Computed values

formula & method & effective WF [eV] \\
\hline
HfN on 2.6 nm HfO2 and 0.5 nm SiO2, oxygen plane with 2 C and 1 N, second plane with 2 vacant & PBEsol interface line-up with HSE06 oxide band edges & 4.08 \\
MoC/HfO2 (2.2 nm)/SiO2 (0.5 nm) with 1 C and 2 N in the oxygen plane & PBEsol interface line-up with HSE06 oxide band edges & 4.51 \\
high-k/metal gate stack of TiN, 2.8 nm HfO2 and 0.4 nm interfacial SiO2 whose cap plane contains 1 Sc, oxygen plane 3 N and contact plane 4 Re & PBEsol interface line-up with HSE06 oxide band edges & 4.64 \\